{"compound": "HgHfN2", "space_group": "P3m1, trigonal", "method": "LDA", "calculated energy gap [eV]": 0.42}
{"compound": "Zr2Ti2Ag", "space_group": "Cmmm", "method": "LDA", "remark": "doubtful: it includes the strain energy of another functional's geometry", "E_form [eV per atom]": 0.02}
{"compound": "Hg6S4SeTe", "space_group": "P3m1, trigonal", "system": "-2% uniaxial strain along [11-20]", "method": "r2SCAN", "volume per atom [Å^3/atom]": 28.1}
{"compound": "TiCo2Al2", "space_group": "R3m, rhombohedral", "system": "-3% uniaxial strain along [0001]", "method": "PBEsol", "volume per atom [Å^3/atom]": 12.9}
{"compound": "Mn14CrCo", "space_group": "P4/mmm, tetragonal", "method": "MEAM (force field)", "volume per atom [Å^3/atom]": 12.4}
{"compound": "YCuZnAl2", "space_group": "I4mm", "method": "PBEsol", "calculated energy gap [eV]": 0.00}
{"compound": "BaGe3O4", "space_group": "P-62c, hexagonal", "system": "on the lattice of BaSn3O4", "method": "r2SCAN", "K0 [GPa]": 16}
{"compound": "MgZnGa2Al2O8", "space_group": "Imm2", "method": "PBEsol", "optical transition energy (median) [eV]": 10.57}
{"compound": "CrMnPt6", "space_group": "P4/mmm, tetragonal", "system": "+1% biaxial strain in the (110) plane", "method": "SevenNet-0 (machine-learned potential)", "strain energy per atom [meV per atom]": 2.215, "mean in-plane stress (negative in compression) [GPa]": 2.365}
{"compound": "Ta4SnC2Se", "space_group": "P-6m2", "system": "-1.5% uniaxial strain along [1-100]", "method": "PET-MAD-S 1.6 (machine-learned potential)", "strain energy per atom [meV per atom]": 1.470, "tension-positive uniaxial stress [GPa]": -2.278}
{"compound": "Ag3AsSe3", "space_group": "R3c", "system": "+1.5% biaxial strain in the (0001) plane, other dimensions held", "method": "r2SCAN", "remark": "doubtful", "me* [m0]": 0.41}
{"compound": "Fe3Ir", "space_group": "Immm, orthorhombic", "method": "TM", "density of states N(E) averaged over approximately EF ± 0.2 eV [states/eV per atom]": 0.646, "average band velocity magnitude at EF [10⁵ m/s]": 3.799, "spin polarisation near the Fermi level [%]": 1.09, "maximum site-projected spin moment [μB]": 2.776}